Computed values

Ge3As4 [I-42m]
functional: r2SCAN
average volume per atom: 23.5 A^3/atom